DFT results

Nb₂TaZrN₄ in P3m1, -1.2% biaxial strain in the (0001) plane | DFT-PBE | density of electronic states g(E) within roughly 0.2 eV on either side of the Fermi level: 0.198 states/eV per atom
Sn₂CuAu in Imm2 | DFT-PBEsol | density of electronic states g(E) within roughly 0.2 eV on either side of the Fermi level: 0.310 states/eV per atom
NbTaTiN₃ in Imm2, +1% uniaxial strain along [010] | WC | density of electronic states g(E) within roughly 0.2 eV on either side of the Fermi level: 0.408 states/eV per atom
Ti₃Hf₂N₅ in R3̄m, +2% biaxial strain in the (0001) plane | DFT (r2SCAN) | density of electronic states g(E) within roughly 0.2 eV on either side of the Fermi level: 0.384 states/eV per atom
W₂NbCN₂ in P6̄m2, +2.4% uniaxial strain along [0001] | DFT-PBEsol | density of electronic states g(E) within roughly 0.2 eV on either side of the Fermi level: 0.305 states/eV per atom
TaZrSe₂Te₂ in P6̄m2, on the lattice of WTaSe2Te2 | rev-vdW-DF2 | density of electronic states g(E) within roughly 0.2 eV on either side of the Fermi level: 0.901 states/eV per atom
Hg₂PI in P3m1 | rSCAN | density of electronic states g(E) within roughly 0.2 eV on either side of the Fermi level: 0.056 states/eV per atom
Sb₂POI in P4/nmm | DFT (LDA) (remark: doubtful) | density of electronic states g(E) within roughly 0.2 eV on either side of the Fermi level: 0.107 states/eV per atom
Mo₂NbHf₂C₅ in I4/mmm, on the lattice of Ta2NbMo2C5 | DFT-PBE | density of electronic states g(E) within roughly 0.2 eV on either side of the Fermi level: 0.378 states/eV per atom
VZrHfO₆ in P3m1 | DFT-PBE | density of electronic states g(E) within roughly 0.2 eV on either side of the Fermi level: 0.306 states/eV per atom | electron spin polarization in an energy window around EF: 100 % | maximum atom-resolved spin moment: 1.046 Bohr magnetons
FeCaCO₂ in P4/mmm, on the lattice of SrFeCO2 | LAK | density of electronic states g(E) within roughly 0.2 eV on either side of the Fermi level: 0.174 states/eV per atom | electron spin polarization in an energy window around EF: 34.05 % | maximum atom-resolved spin moment: 3.139 Bohr magnetons
BaMnPbBi in Imm2, +2.4% uniaxial strain along [001] | DFT-PBE | density of electronic states g(E) within roughly 0.2 eV on either side of the Fermi level: 0.602 states/eV per atom | electron spin polarization in an energy window around EF: -1.44 % | maximum atom-resolved spin moment: 3.839 Bohr magnetons | strain energy per atom: 0.897 meV/atom | uniaxial stress (tension positive): 0.417 GPa
Sn₂Cu₃Ni₃ in R3m | r2SCAN+rVV10 | density of electronic states g(E) within roughly 0.2 eV on either side of the Fermi level: 0.434 states/eV per atom
NiAs-type nickel(II) telluride in P6₃/mmc, -1.5% biaxial strain in the (0001) plane | DFT-PBE | density of electronic states g(E) within roughly 0.2 eV on either side of the Fermi level: 0.591 states/eV per atom | average band velocity magnitude at EF: 4.957 10⁵ m/s
NbSSe, sheet, +1.5% uniaxial strain in its plane, at right angles to a shortest lattice vector | DFT (r2SCAN) | density of electronic states g(E) within roughly 0.2 eV on either side of the Fermi level: 0.891 states/eV per atom
NiMn₃ in Pm3̄m | DFT (r2SCAN) (remark: not the ground state) | density of electronic states g(E) within roughly 0.2 eV on either side of the Fermi level: 1.142 states/eV per atom | electron spin polarization in an energy window around EF: 3.65 % | maximum atom-resolved spin moment: 2.675 Bohr magnetons